Calculated properties

## BaRuSbO6 (P312), neutral O vacancy, 27-atom cell, from the pure elements
MACE-MPA-0 (machine-learned potential) results
formation energy: 2.87 eV

## Y6RuI10 (P-1), neutral Y interstitial, 34-atom cell, from the pure elements
r2SCAN results
formation energy: 0.60 eV

## trigonal Zn2BeSe2Te (P3m1), neutral Zn-on-Te antisite defect (ZnTe), 24-atom simulation cell, with respect to the elemental phases
PET-OMat-S (machine-learned potential) results
formation energy: 3.87 eV

## monoclinic SnGe7Si4 (Pm), neutral H at an interstitial site (H_{i}), 24-atom simulation cell, with respect to the elemental phases
optB86b-vdW results
remark: doubtful: it includes the strain energy of another functional's geometry
formation energy: 1.43 eV